Calculations on the (110) surface of Zr3TiRh4 [P4/mmm] (4.4 Å film) with r²SCAN yield a work function φ of 3.83 eV. With r2SCAN+rVV10, we obtain for the cubic Ir2MnHf(110) surface [Fm-3m] (4.4 Å slab) a density of states within about 0.2 eV of the Fermi energy of 0.578 states/eV per atom, a spin polarization around the Fermi energy of 23.06 % and a largest local spin magnetic moment μ_spin of 4.184 μ_B. With HSE06, we obtain for a (10-11) film of Fe3AlGe (about 8 Å thick (on the ordered crystal's own axes)) a magnetic moment per atom of 1.51 μB/atom. With PBEsol, we obtain for VCrFeSi [F-43m] a c12 of 183.7 GPa, a c44 of 142.5 GPa, a largest local spin magnetic moment μ_spin of 0.659 μ_B, a VRH Poisson's ratio of 0.288, a longitudinal sound speed in the polycrystalline material of 7.781 km s⁻¹ and an isotropic aggregate VS of 4.249 km s⁻¹.